Calculated properties

| formula | space group | case | theory | remark | result |
|---|---|---|---|---|---|
| tetragonal SrGeS2 | No. 123 | - | LAK | - | hole mass (harmonic mean over directions) 0.146 m_e |
| orthorhombic Ge2Si3 | No. 74 | +2% biaxial strain in the (010) plane, other dimensions held | PBEsol | - | hole mass (harmonic mean over directions) 0.139 m_e; energy relative to the unstrained cell 10.26 meV/atom; mean in-plane stress, positive in tension 3.841 GPa |
| monoclinic BaSiN2O8 | No. 12 | - | r2SCAN | doubtful | hole mass (harmonic mean over directions) 2.092 m_e |
| monoclinic InKCs2Cl4 | No. 8 | - | r2SCAN | - | hole mass (harmonic mean over directions) 0.737 m_e; shear modulus (Hill average) 4.35 GPa; Young's modulus (Hill average) 11.61 GPa; Poisson's ratio (Hill average) 0.335; longitudinal speed of sound in a polycrystal 2.391 km/s |
| Mg5ZnSe3Te3 | P3m1 | +1.5% biaxial strain in the (11-20) plane, other dimensions held | PBEsol | - | hole mass (harmonic mean over directions) 0.375 m_e; energy relative to the unstrained cell 3.690 meV/atom; mean in-plane stress, positive in tension 1.370 GPa |
| orthorhombic H3GaNF3 | No. 39 | +2.25% biaxial strain in the (010) plane, other dimensions held | WC | doubtful | hole mass (harmonic mean over directions) 3.140 m_e |
| monoclinic SnTiZrPb3O9 | No. 8 | - | AM05 | - | hole mass (harmonic mean over directions) 0.718 m_e |
| orthorhombic H5NCl2 | No. 44 | +1.8% shear strain between [010] and [001] | HSE06+D3 | doubtful | hole mass (harmonic mean over directions) 1.779 m_e |
| triclinic C16H10ZnN4O2 | No. 2 | - | LDA | - | hole mass (harmonic mean over directions) 2.659 m_e |
| hexagonal CdPbSe2 | No. 186 | -4.5% uniaxial strain along [11-20] | LDA | - | hole mass (harmonic mean over directions) 0.248 m_e; energy relative to the unstrained cell 5.280 meV/atom; uniaxial stress, positive in tension -1.410 GPa |
| orthorhombic GaY3O6 | No. 36 | +2.4% uniaxial strain along [100] | PBEsol | doubtful | hole mass (harmonic mean over directions) 1.804 m_e |
| C18H12Br4 | P-1 | - | r2SCAN+D3(BJ) | doubtful | hole mass (harmonic mean over directions) 0.552 m_e |